{"formula": "Si(110) surface with each topmost Si atom bonded to one H atom", "case": "etch step (*Si)(*SiH)Si(OH)2 + H2O(g) → (*SiH)Si(OH)3 + *SiH (H2O breaking the Si-Si back bond; once the site has reacted with 1 H2O), supercell cross-section 1.25 nm²", "xc": "r2SCAN+rVV10", "new Si-O bond length in the product [Å]": 1.64, "new Si-H bond length in the product [Å]": 1.49}
{"formula": "α-cristobalite SiO2(101) surface with 4.9 single silanol groups/nm²", "case": "reaction O-SiHCl2* + H2O2 → O-SiHCl(OOH)* + HCl (co-reactant's ligand exchange; following O-H* + SiHCl3 → O-SiHCl2* + HCl; the grafted Si is bonded to one O of the surface), slab area 1.63 nm² per cell", "xc": "r2SCAN+rVV10", "new Si-O bond length in the product [Å]": 1.66, "new H-O bond length in the product [Å]": 0.98}